Task: estimate the rMS-RPBEl result for BaSrAl2Ga2O8 [P-3] (remark: doubtful: the cell and its end members may not have kept one structure).
Answer: energy of mixing from BaSrAl4O8 and BaSrGa4O8 in the P-31m structure 1.374 meV/atom